At the DFT (r2SCAN) level, a solute Ta atom at the [1$\bar{1}$0] symmetric tilt CSL boundary Σ27(115) in fcc Cu (solute at the Cu site with the most free volume, 1 atom per 1.00 nm²) (remark: this method missed its lab check) shows a solute segregation energy, referenced to a substitutional site in bulk Cu (negative values favour segregation) of -0.57 eV.